Simulation summary

Compound & Symmetry & Case & Theory & Result \\
\hline
PbGe$_3$C$_2$ & P3m1 & with the lattice vectors of SnGe$_3$C$_2$ & DFT-PBEsol & N(E) within ~0.2 eV of E$_F$ 0.177 states/eV per atom \\
ordered Mg$_{0.5}$Cd$_{0.5}$Se & P3m1 & - & PET-MAD-S 1.6 (machine-learned potential) & enthalpy of formation -1.12 eV per atom \\